Computed values

When the (01-12) surface plane of Cs2KVF6 (cesium potassium vanadium fluoride) [R-3m] (top layer a half layer of Cs, then F) is calculated with r2SCAN+U, the moment within spheres of topmost atoms (V) is 1.51 μB.

When the (10-10) surface plane of La3AlVS7 (lanthanum aluminum vanadium sulfide) [P6_3] (top layer S, then S and La) is calculated with r²SCAN, the moment within spheres of topmost atoms (V) is 2.18 μB.

We ran r2SCAN+U on the (110) surface of Rb3CrF7 [P4/mbm] (ending in half a plane of Rb2F2 over Rb) and found that its moment within spheres of topmost atoms (Cr) is 1.62 μB.

We ran r2SCAN+U on a MoCaSiO5(110) slab [C2/c] (top layer O, then CaSiO) and found that its moment within spheres of topmost atoms (Mo) is 1.02 μB.